First-principles data

We ran r2SCAN on Zr$_5$Sn$_3$(11-22) in P6$_3$/mcm, hexagonal and found that its γ$_{surf}$ is 1.58 J/m^2.

We ran r2SCAN on the (010) surface of Rh8Zn5B4 in Cmmm and found that its γ$_{surf}$ is 1.83 J/m^2.